HfMgO$_3$ (space group R$\bar{3}$) by r2SCAN+D3(BJ) (remark: without LO-TO splitting) => highest optical phonon frequency at Γ 682 cm^-1
VPd2 (space group Immm), -0.8% uniaxial strain along [001] by MEAM (force field) (remark: without LO-TO splitting) => highest optical phonon frequency at Γ 253 cm^-1
SiTe$_2$ (space group I$\bar{4}$2d), uniaxial strain ε = -1.6% along [001] by r2SCANh => theoretical direct band gap 2.282 eV
Bi$_2$Ni (space group C2/m), uniaxial strain ε = +1.6% along [001] by DFT (r2SCAN) => unit cell dimension a 12.98 angstrom, b lattice parameter 4.041 angstrom, cell length c 5.650 angstrom, ρ 10.86 g/cm^3, average nearest-neighbor distance 2.677 angstrom, shortest Bi nearest-neighbour distance 2.707 angstrom